Simulation summary

Q: What does r²SCAN ΔSCF give for a Sr vacancy defect (Vac<sub>Sr</sub>) in tetragonal STO (charge -2, atom: Sr with 12 O at 2.66 to 2.90 Å, 3.9 Å from the defect) (remark: such values missed their lab check, which had only other elements)?
A: The core-level Sr 3d binding-energy shift (relative to the perfect crystal) is 0.12 eV, the initial-state part of the Sr 3d shift (relative to the perfect crystal) is 0.12 eV and the final-state (screening) part of the Sr 3d shift (relative to the perfect crystal) is 0.00 eV.